Computed values

According to a dielectric-dependent hybrid+SOC, the AgNbO3/SrSnO3 heterojunction (substrate: Ba0.5Pb0.5TiO3(001)) (remark: this method failed a lab check: barrier for electrons) has a barrier height for electrons going from AgNbO3 to SrSnO3 of 0.851 eV.
According to HSE06+SOC, the Hg0.6875Zn0.1875Cd0.125Te/Hg0.375Cd0.625Se0.5625Te0.4375 heterojunction (substrate: CdTe(001)) has a barrier height for electrons going from Hg0.6875Zn0.1875Cd0.125Te to Hg0.375Cd0.625Se0.5625Te0.4375 of -0.0438 eV, a barrier height for holes going from Hg0.6875Zn0.1875Cd0.125Te to Hg0.375Cd0.625Se0.5625Te0.4375 of 0.301 eV, a calculated bandgap of Hg0.6875Zn0.1875Cd0.125Te of 0.159 eV and a calculated bandgap of Hg0.375Cd0.625Se0.5625Te0.4375 of 0.416 eV.